First-principles data

Crystal; Case; Method; Remark; Result
atomic I adsorbate/Rh(111) system; -; rev-vdW-DF2; -; "zero-point energy change on adsorption (ΔZPE) 0.02 eV; total net Bader charge summed over the adsorbate atoms -0.01 e; work-function difference between the surface with and without the adsorbate, one adsorbate per 1.01 nm² -0.36 eV; largest harmonic frequency of the adsorbed species 131 cm⁻¹"
pair of neutral Ne and Ni atoms in vacuum; lowest electronic state found, head-on collision, by centre-of-mass energy; scalar-relativistic PBE0; not checked against measurements; "turning-point distance for a collision energy of 1 eV 1.801 angstrom; turning-point distance for a collision energy of 3 eV 1.529 angstrom; turning-point distance for a collision energy of 10 eV 1.274 angstrom; turning-point distance for a collision energy of 30 eV 1.059 angstrom; turning-point distance for a collision energy of 100 eV 0.819 angstrom; turning-point distance for a collision energy of 300 eV 0.598 angstrom"
gaseous IrBr; name: iridium monobromide; B2GP-PLYP-D3(BJ)//ωB97X-D3(BJ); "not checked against measurements; includes a large, rough spin-orbit shift; a ground state's spin is unsure"; "electron affinity (adiabatic) 1.94 eV; VDE of the anion 2.11 eV"
β-Si3N4(0001) with 6.0 NH2 and 6.0 NH per nm²; "C atom (in C2H11AlHfN3; bonded to 3 H and Al; C-Al 1.97 Å) of the adsorbed product of the step Hf-N-H* + AlMe3 → Hf-N-AlMe2* + CH4 (earlier: HfCl4 binds at N-H and loses Cl as HCl, then NH3 replaces the grafted group's Cl with NH2, releasing HCl (three times)), coverage 0.67 per nm²"; r2SCAN on r2SCAN+rVV10 geometries; the product may have lower forms; "C Bader charge (ground state) -0.67 e; net Bader charge of the core-ionized carbon atom, core-hole charge included -1.33 e; change in adsorbate Bader electron population from the ground state to the core-hole state (overestimates electron transfer) 0.13"
amorphous InGaZnO4 (cooled at 270 K/ps); "O atom (bonded to 2 Ga and 2 Zn; 3.20 Å from the defect) at an O vacancy holding two H (charge 0; as two H on metals; the missing O was bonded to 1 In, 1 Ga and 2 Zn; nearest metals Ga at 1.8 Å, Zn at 2.0 Å, In at 2.2 Å, Zn at 2.3 Å and In at 3.6 Å)"; LAK on r2SCAN geometries; "such values missed their lab check; a learned potential made the glass"; ¹⁷O NMR quadrupolar coupling parameter C_Q 4.46 MHz
gaseous Hf(NMe2)3(OMe); name: tris(dimethylamido)(methoxo)hafnium; ωB97M-V without VV10//ωB97X-D3(BJ); not checked against measurements; isotropic static electronic polarizability 24.7 Å3
3-layer stack of WSi2N4 in AbBcBbA BaAcAaB AbBcBbA stacking; sites lettered from the bottom, anions in capitals; optB86b-vdW; not checked against measurements; "interlayer distance between the facing atomic planes of layers 1 and 2 from the bottom 2.886 angstrom; interlayer distance between the facing atomic planes of layers 2 and 3 from the bottom 2.886 angstrom"
a-InGaZnO (In:Ga:Zn = 2:1:2); "Zn atom (bonded to 4 O; 3.50 Å from the defect) at interstitial H (charge -1; as H on metal; nearest metals In at 1.9 Å, In at 2.0 Å, Zn at 3.1 Å, Zn at 3.3 Å and Zn at 3.5 Å)"; HSE06 on r2SCAN geometries; "such values missed their lab check; a learned potential made the glass; usually not the lowest form at this charge; includes a lasting rearrangement of the glass"; ⁶⁷Zn NQCC (C_Q) -23.9 MHz
gaseous SiCl4; 10 Pa in 100 Pa of N2; unimolecular rate theory on PBE0-D3(BJ); the same calculation in ωB97M-V missed its lab check on main-group rates; "upper bound on the total one-step unimolecular decomposition rate constant, as log10(k/s⁻¹), at 100 °C -44.5; upper bound on the total one-step unimolecular decomposition rate constant, as log10(k/s⁻¹), at 200 °C -31.8; upper bound on the total one-step unimolecular decomposition rate constant, as log10(k/s⁻¹), at 300 °C -23.6; upper bound on the total one-step unimolecular decomposition rate constant, as log10(k/s⁻¹), at 400 °C -18.0"
gaseous PH2I; name: iodophosphine; B2GP-PLYP-D3(BJ)//ωB97X-D3(BJ); not checked against measurements; "AIE 9.13 eV; vertical electron affinity 0.02 eV; electron affinity (adiabatic) 1.18 eV; VDE of the anion 2.25 eV"
gaseous GeMe3(NHtBu); name: (tert-butylamino)trimethylgermane; binary-encounter-Bethe (BEB) theory on Hartree-Fock orbitals with an ωB97M-V threshold; not checked against measurements; "total cross section for ionization by electron impact at 10 eV 0.360 Å²; total cross section for ionization by electron impact at 12 eV 0.881 Å²; total cross section for ionization by electron impact at 15 eV 2.74 Å²; total cross section for ionization by electron impact at 20 eV 8.39 Å²; total cross section for ionization by electron impact at 30 eV 16.7 Å²; total cross section for ionization by electron impact at 50 eV 23.6 Å²"
second Si–N cleavage intermediate of Si(NH2)2(OH)-NH2 (SiN_x cluster model) in water with OH⁻ as the attacking species; "3 further explicit waters, etchant at 1 mol/L, associative path; at this point: adduct"; B3LYP-D4/C-PCM; -; r(Si–N_leaving) 2.125 angstrom
oxygen interstitial defect in a-In-Ga-O, In/Ga = 1/2; at a site where it rests at charge 0 as a peroxide ion, with O bonded to Ga at 1.90 Å, Ga at 2.05 Å, and O bonded to Ga at 1.97 Å, Ga at 2.01 Å, Fermi level at the conduction band minimum, against ½O2; DD-PBE0; "a learned potential made the glass; not checked against measurements, and a related check on crystals missed; a single hole may be bound too weakly; one site in one model"; defect formation energy, q = -1 -0.01 eV
[PtCl3(H2O)]- in aqueous media; square planar, singlet; ωB97M-V/SMD//B3LYP-D4 with no outer waters; -; "HOMO energy -8.670 eV; LUMO energy (may be a diffuse state) 0.276 eV; ΔE_solv (continuum model) -247.2 kJ mol⁻¹; electric dipole moment with respect to the center of mass 9.06 D"
a-InGaZnO (In:Ga:Zn = 2:1:3); "O atom (neighbours Ga at 1.86 Å (which has 4 O), Zn at 2.11 Å (4 O), Zn at 2.13 Å (4 O), In at 2.19 Å (5 O); 2.4 Å from the defect) at an O vacancy holding one H (charge +1; as H on metal; the missing O was bonded to 2 In, 1 Ga and 1 Zn; nearest metals In at 2.1 Å, In at 2.3 Å, Ga at 2.3 Å, Zn at 3.0 Å and Zn at 3.4 Å)"; r2SCAN; "such values missed their lab check; a learned potential made the glass"; "¹⁷O NMR quadrupolar coupling parameter C_Q -1.93 MHz; EFG asymmetry parameter η 0.48"
C6H6/Ru(10-15); 1.69 nm² cell; rev-vdW-DF2; -; "work function at a coverage of 2.4 per nm² 3.66 eV; average net Bader charge on each adsorbate at 2.4 nm^-2 -0.48 e"
D022 niobium trialuminide; (110) top surface, current in that plane and perpendicular to [1-11], single crystal with fully diffuse surfaces, D022 structure; r2SCAN + a Boltzmann size-effect model; "not checked against measurements; its bulk resistivity comes from a calculation that missed its lab check"; "resistivity at 295 K for a film thickness of 5 nm 93.6 μΩ-cm; resistivity at 295 K for a film thickness of 10 nm 62.7 μΩ-cm; resistivity at 295 K for a film thickness of 20 nm 44.7 μΩ-cm"
the intermediate in the aqueous cleavage of the Si-N bond of Si(NHSiH3)2(OH)-NHSiH3 (a cluster model of silicon nitride) by HF with acetic acid; "3 further explicit waters, etchant at 1 mol/L, its parts already together, associative path; at this point: adduct"; ωB97M-V/SMD//B3LYP-D4; -; "WBI of the Si–N bond to the leaving group 0.37; IAO net charge q(Si) of the central atom 1.79 e; IAO charge on the leaving N -0.94 e; bond order (Wiberg) of the new Si–F linkage 0.47"
a-InGaZnO (In:Ga:Zn = 4:1:1); "O atom (bonded to 3 In and 1 Zn; 3.86 Å from the defect) at interstitial H (charge -1; as H on metal; nearest metals In at 1.7 Å, In at 2.1 Å, In at 3.1 Å, Ga at 3.2 Å and Ga at 3.4 Å)"; LAK on r2SCAN geometries; "such values missed their lab check; a learned potential made the glass; usually not the lowest form at this charge"; ¹⁷O NMR quadrupolar coupling parameter C_Q 2.73 MHz
fluorinated β-Ga2O3(010), with 11.6 F per nm²; reaction Ga* + 3 F* + 3 CH3SH(g) → Ga vacancy + Ga(SCH3)3(g) + 3 HF(g) at a top Ga atom (originally bonded to 3 F and 2 O), 1.37 nm² cell; RPBE//r2SCAN+rVV10; "r2SCAN+rVV10 missed its lab check on which materials etch; the surface is metastable, as it has a lower form"; overall reaction energy per atom removed 1.91 eV
gas-phase reaction Ga(thd)3 → Ga(thd)2 + thd; thd: 2,2,6,6-tetramethyl-3,5-heptanedionato; a collision-limit estimate on ωB97M(2)//PBE0-D3(BJ); not checked against measurements; "common logarithm of an upper bound on the high-pressure-limit rate constant in s⁻¹ at 200 °C -26.7; common logarithm of an upper bound on the high-pressure-limit rate constant in s⁻¹ at 300 °C -18.1; common logarithm of an upper bound on the high-pressure-limit rate constant in s⁻¹ at 400 °C -12.0"
an isolated pair of neutral Ti and La atoms; lowest electronic state found, head-on collision, by centre-of-mass energy; scalar-relativistic CCSD(T); "not checked against measurements; less sure, as one determinant describes the pair poorly"; "turning-point distance for a collision energy of 1 eV 1.920 angstrom; turning-point distance for a collision energy of 3 eV 1.817 angstrom; turning-point distance for a collision energy of 10 eV 1.629 angstrom"
reaction GeF4(OH2)(g) + e⁻ → GeF4⁻(g) + H2O⁺(g) + e⁻; -; PBE0-D3(BJ)//ωB97X-D3(BJ); not checked against measurements; 0 K thermochemical threshold energy 11.18 eV
bare Si0.5Ge0.5(100), with buckled dimers (p(2×2)) versus amorphous SiO2 with 4.1 OH per nm²; initial uptake of methylsilane with no inhibitor, precursor at 10 Pa; transition-state theory on optB88-vdW//r2SCAN+rVV10 (no better than guessing on published processes); "r2SCAN+rVV10 missed its lab check on sticking probabilities; first steps on ideal surfaces, not a film's selectivity; one patch of a glass that a learned potential made; the slab has a lower form; this approach missed its lab check on selectivity"; log10 of the uptake rate on bare SiGe over that on SiO2 (400 °C) 6.5
rock-salt phase of AlN containing 8.33 at.% Be (cation basis) and 8.33 at.% O (anion basis); stress-free, one quasi-random Al44Be4N44O4 cell; r2SCAN; not checked against measurements; a 4.024 angstrom
a free-standing (100) film of 6 cation layers cut from monoclinic (P21/c) ZrO2; 2×1 cell, bare; PBEsol on r2SCAN+rVV10 geometries; not checked against measurements; "surface formation energy (mean of both faces) 1.6 J/m^2; total energy relative to the bulk m-phase (P21/c) 460.0 meV per cation; vacuum-level difference ΔE_vac between the two sides (absolute value) 0.00 eV"
oxygen at a Σ5 coincidence-site-lattice symmetric tilt boundary in fcc Ir, (210) plane and [001] tilt axis; interstitial, 6.05 solute atoms per nm²; PBEsol + Landauer transport; "the same calculation in r2SCAN missed its lab check on pure metals' clean boundaries; the solute changed the boundary's structure"; "additional specific resistance due to the solute 0.2 fΩ m²; ASR (area-specific resistance) 0.651 fΩ m²; average electron reflection coefficient 57.3 %; Landauer conductance per unit area 0.8813 ×10¹⁵ S/m²"
a shorted capacitor of tetragonal (P4mm) PbZr0.5Ti0.5O3 (001) between RuO2-ended SrRuO3(001) electrodes; 17 cation planes thick, ending in PbO, ordered alloy, cubic perovskite SrRuO3 strained to fit the film, abrupt single-domain model; RPBE on r2SCAN+rVV10 geometries; "the same calculation in r2SCAN+rVV10 missed its lab check; sensitive to spin; includes any change in the interface's bonding"; ferroelectric modulation of the electron barrier height (polarisation away from minus towards the electrode) 1.09 eV
α-AlF3(01-12) (CN = 5 site); ligand transfer F* + AlCl3 → Cl* + AlFCl2, which hands Cl to a top Al atom (originally bonded to 5 F), 1.92 nm² cell; RPBE//r2SCAN+rVV10; not checked against measurements; adsorption energy of the reactant in the initial state, negative when bound -1.06 eV
an isolated pair of neutral F and Br atoms; lowest electronic state found, spin-unrestricted; scalar-relativistic r2SCAN; -; "expectation value of S² at a separation of 1 Å 0.00; expectation value of S² at a separation of 1.1 Å 0.00; expectation value of S² at a separation of 1.2 Å 0.00; expectation value of S² at a separation of 1.3 Å 0.00; expectation value of S² at a separation of 1.4 Å 0.00; expectation value of S² at a separation of 1.5 Å 0.00"
gaseous SnMe2(NH2); name: amidodimethyltin; ωB97X-D3(BJ); -; "distance from the tin centre to a ligand carbon atom 2.155 angstrom; interatomic distance d(Sn-N) 2.042 angstrom; C-Sn-C bond angle 110 degrees; C-Sn-N bond angle 103 degrees"
HfF4 adsorbed on a-Si2N2O (1.7 NH2 nm⁻², 3.4 OH nm⁻², 3.4 NH nm⁻²); coverage 0.85 per nm², intact; ωB97M-V//r2SCAN+rVV10; "not checked against measurements; one small patch, and a learned potential made the glass; the surface is metastable, as it has a lower form"; binding energy to the surface (negative if bound) -1.92 eV